Crystal & Case & Functional & Remark & Relative contribution of the named vibration to the band [%] \\
\hline
α-cristobalite SiO2(101) with 4.9 single silanols per nm² & band of the Hf-O stretch of OH bonded to Hf (the 3rd highest in wavenumber of 3 such; one mode per cell) at the reacting site after the step O-Hf(C5H5)(OH)2* + H2O → O-Hf(OH)3* + CpH (earlier: HfCp(NMe2)3 binds at O-H and loses NMe2 as HNMe2, then H2O replaces the grafted group's NMe2 with OH, releasing HNMe2 (twice)), 1.6 nm² cell & r2SCAN+rVV10 & the product may have lower forms; less sure, as it couples to atoms that were held & 56 \\